Calculated properties

Task: estimate the HSE12 result for cubic WMn2Ga (Fm-3m).
Answer: volume 15 Å³ per atom

Q: What does MACE-MPA-0 (machine-learned potential) give for tetragonal CsMg4Sb3 (P4/mmm)?
A: The volume is 33 Å³ per atom.

Q: What does r2SCAN-L give for trigonal GeSiC (P3m1) (under 6 GPa pressure)?
A: The volume is 14 Å³ per atom.

Q: What does r2SCAN give for Mg3Sc (P63/mmc)?
A: The volume is 23 Å³ per atom.